[SG4] InGa4P2Sb3 (R3m), (11-20) facet, t_film = 8.4 Å (remark: doubtful: it includes the strain energy of another functional's geometry): specific surface energy = 0.5 J/m²
[DFT-PBEsol] Zr4Co3Rh3Ni6 (Fmmm): mean atomic volume = 13 A^3/atom
[DFT (r2SCAN)] Si2S3O (C2): bulk modulus K = 33 GPa
[hybrid DFT (HSE06)] Mo2SSeTe2, V_Te (q = 0) defect (site 2 of 2) in a sheet, 36-atom supercell (remark: doubtful): conduction band minimum below the vacuum level = 4.1 eV
[SG4] Ti2SiGe3 (Pm): mean atomic volume = 15 A^3/atom
[DFT (r2SCAN)] MgGa2 (I4/mmm), Al_Mg defect, substituted fraction x = 1/9: a-axis length = 3.020 Å, lattice constant c = 11.95 Å, mean distance between the dopant and its 12 nearest neighbours = 2.927 Å, volume change per atom = -0.865 %
[DFT-PBEsol] Sr2RuH6 (Fm-3m): isotropic aggregate VP = 4.691 km/s, transverse elastic wave velocity in the polycrystal = 2.755 km/s, Debye temperature from elastic wave velocities = 399.4 K
[hybrid DFT (HSE06)] Cd4SSe2Te (Pma2), Te_Se (q = 0) defect (site 2 of 2), 32-atom supercell: calculated largest Eg near the Fermi energy = 1.312 eV, calculated E_LUMO − E_HOMO = 1.312 eV
[DFT-PBEsol] SrCu2Si2 (I4/mmm), (100) facet, t_film = 4.1 Å: work function Φ = 3.5 eV
[r²SCAN+SOC] Zr4C2O (P-1), N_C defect, substituted fraction x = 1/10: electronic DOS in a window of about ±0.4 eV centered on the Fermi energy = 0.336 states/eV per atom
[rVV10] Pt3TeS3Se2 (P3m1): electronic DOS in a window of about ±0.4 eV centered on the Fermi energy = 0.270 states/eV per atom
[DFT (LDA)] Zr6C5 (C2/m), (110) facet, t_film = 4.7 Å: work function Φ = 2.3 eV
[OFR2] Ti3Ta2NbGe4 (Amm2) (remark: doubtful: it includes the strain energy of another functional's geometry): alloy formation enthalpy from the Amm2 parent compounds Ti3Ta3Ge4 and Ti3Nb3Ge4 = -8.110 meV per atom
[vdW-DF2] Sr2PtH6 (Cmce), (110) facet, t_film = 7.7 Å: IP = 4.4 eV
[DFT (r2SCAN)] Ti3Ag4 (I4/mmm): electronic DOS in a window of about ±0.4 eV centered on the Fermi energy = 0.559 states/eV per atom, spin polarisation in the vicinity of the Fermi level = 5.87 %, largest local spin magnetic moment μ_spin = 0.743 Bohr magnetons
[hybrid DFT (HSE06)] FeGeOSe (Pca21), 2D sheet, 1L (remark: not the ground state): calculated E_gap = 1.8 eV
[BEEF-vdW] Cu8P (I4/mmm), V_Cu (q = 0) defect (next to 11 Cu and 1 P), 27-atom supercell: electronic DOS in a window of about ±0.4 eV centered on the Fermi energy = 0.320 states/eV per atom
[vdW-DF2] CaIrP (I41md), (110) facet, t_film = 11.7 Å: work function Φ = 4.0 eV
[DFT (r2SCAN)] Ba3SiCl2 (Immm), neutral Cl vacancy, 30-atom cell, from the pure elements: defect formation energy = 4.7 eV
[DFT (r2SCAN)] CuAlSeS (P-4): enthalpy of formation = -0.9 eV atom⁻¹
[DFT-PBEsol] BaCaCdAsBi (Cmc21), (100) facet, t_film = 6.8 Å: calculated smallest valence-to-conduction band gap at the same k-point = 0.369 eV
[PET-MAD-S 1.6 (machine-learned potential)] Sr3Zn2Sn4 (C2/m): enthalpy of formation = -0.6 eV atom⁻¹
[hybrid DFT (HSE06)] β-Al2TiO5, Sn_Ti defect, substituted fraction x = 1/6: a-axis length = 3.593 Å, lattice parameter b = 9.375 Å, lattice constant c = 9.725 Å, mean distance between the dopant and its 6 nearest neighbours = 2.038 Å, volume change per atom = 1.355 %
[HISS] Pb3SnSeTe3 (P4mm), S_Te defect (next to 6 Pb), substituted fraction x = 1/12: calculated largest Eg near the Fermi energy = 0.375 eV, calculated E_LUMO − E_HOMO = 0.375 eV